Task: estimate the r2SCAN result for rhombohedral Pd2Te3 [R-3, no. 148].
Answer: electronic DOS in a window of about ±0.4 eV centered on the Fermi energy 0.491 states/eV per atom

Q: What does N12 give for trigonal Hf2ZrSe2Te4 [P3m1, no. 156]?
A: The electronic DOS in a window of about ±0.4 eV centered on the Fermi energy is 0.251 states/eV per atom.

Task: estimate the HSE12s result for Sn_Al (5-fold site) in tetragonal La2AuZn4Al3 [P-4m2, no. 115] (1 of 12 replaced).
Answer: electronic DOS in a window of about ±0.4 eV centered on the Fermi energy 0.388 states/eV per atom

Task: estimate the HISS result for neutral Se_i in rhombohedral Pd3Se2 [R32, no. 155] (45 atoms per supercell).
Answer: electronic DOS in a window of about ±0.4 eV centered on the Fermi energy 0.340 states/eV per atom

Q: What does mBEEF give for neutral Ti_Hf (site 3 of 3) in monoclinic Hf5TiN6 [P2/m, no. 10] (24 atoms per supercell)?
A: The electronic DOS in a window of about ±0.4 eV centered on the Fermi energy is 0.345 states/eV per atom.

Q: What does r2SCAN+SOC give for monoclinic Pd8Al2Sb [C2/m, no. 12]?
A: The electronic DOS in a window of about ±0.4 eV centered on the Fermi energy is 0.386 states/eV per atom.

Task: estimate the BLYP result for Fe substituting for Ag in L12 Pt3Ag [Pm-3m] (1 in 8).
Answer: electronic DOS in a window of about ±0.4 eV centered on the Fermi energy 0.895 states/eV per atom, spin polarization near EF -7.14 %, M_tot per cell 3.941 μB and maximum local spin moment 3.161 μB

Q: What does LDA give for Ta2Fe7NiRh2 [Pm] (far pair)?
A: The electronic DOS in a window of about ±0.4 eV centered on the Fermi energy is 1.098 states/eV per atom, the spin polarization near EF is -2.42 %, the M_tot per cell is 23.09 μB and the maximum local spin moment is 1.708 μB.

Q: What does rMS-RPBEl give for Zr3NiSi3 [C2/m]?
A: The electronic DOS in a window of about ±0.4 eV centered on the Fermi energy is 0.478 states/eV per atom.

Q: What does PBEsol give for Sc_Hf (15-fold site) in hexagonal Hf5Si3 [P63/mcm, no. 193] (doped with 10% scandium)?
A: The electronic DOS in a window of about ±0.4 eV centered on the Fermi energy is 0.480 states/eV per atom.

Q: What does PBEsol give for tetragonal Pt8Cu [I4/mmm, no. 139]?
A: The electronic DOS in a window of about ±0.4 eV centered on the Fermi energy is 1.311 states/eV per atom.

Task: estimate the OFR2 result for monoclinic TiSnSe2Te2 [P2/m, no. 10].
Answer: electronic DOS in a window of about ±0.4 eV centered on the Fermi energy 0.433 states/eV per atom

Task: estimate the optB88-vdW result for In substituting for Au in Pd2Au2Bi [P4/mbm] (1 in 12).
Answer: electronic DOS in a window of about ±0.4 eV centered on the Fermi energy 0.412 states/eV per atom

Q: What does HISS give for neutral Va_W in tetragonal WMoSn [I4/mmm, no. 139] (30 atoms per supercell)?
A: The electronic DOS in a window of about ±0.4 eV centered on the Fermi energy is 0.305 states/eV per atom.

Task: estimate the HSE06 result for P_N in Zr2InN MAX phase (1 of 8 replaced).
Answer: electronic DOS in a window of about ±0.4 eV centered on the Fermi energy 0.335 states/eV per atom

Q: What does LDA give for trigonal TiMo2Si2C5 [P3m1, no. 156]?
A: The electronic DOS in a window of about ±0.4 eV centered on the Fermi energy is 0.517 states/eV per atom.

Task: estimate the MS1 result for trigonal NbWCo4 [P-3m1, no. 164].
Answer: electronic DOS in a window of about ±0.4 eV centered on the Fermi energy 1.316 states/eV per atom

Q: What does r2SCAN give for trigonal RuCoCu2Al6 [P3m1, no. 156]?
A: The electronic DOS in a window of about ±0.4 eV centered on the Fermi energy is 0.385 states/eV per atom.

Q: What does BEEF-vdW give for tetragonal PrBi2O4I [P4/mmm, no. 123]?
A: The electronic DOS in a window of about ±0.4 eV centered on the Fermi energy is 0.472 states/eV per atom, the spin polarization near EF is 96.16 % and the maximum local spin moment is 1.847 μB.

Task: estimate the r2SCAN result for LiVF4 [Cmmm].
Answer: electronic DOS in a window of about ±0.4 eV centered on the Fermi energy 0.080 states/eV per atom, spin polarization near EF 100 % and maximum local spin moment 1.870 μB

Task: estimate the r2SCAN result for a neutral Pt vacancy (5-fold site) in CaPt2ZnSi [P4/nmm] (30-atom cell).
Answer: electronic DOS in a window of about ±0.4 eV centered on the Fermi energy 0.463 states/eV per atom

Task: estimate the SCAN+rVV10 result for neutral Va_Ti in tetragonal Ta2TiC2Si [I4mm, no. 107] (30 atoms per supercell).
Answer: electronic DOS in a window of about ±0.4 eV centered on the Fermi energy 0.408 states/eV per atom

Task: estimate the rev-vdW-DF2 result for a neutral Sn-on-Nb antisite (site 1 of 2) in SnHfNb2S8 [P2/m] (24-atom cell).
Answer: electronic DOS in a window of about ±0.4 eV centered on the Fermi energy 0.380 states/eV per atom

Q: What does LDA give for rhombohedral HfPtGa6 [R-3m, no. 166]?
A: The electronic DOS in a window of about ±0.4 eV centered on the Fermi energy is 0.296 states/eV per atom.